Calculated properties

compound; functional; energy of formation [eV per atom]
L12 AlCo₃; PBE; -0.17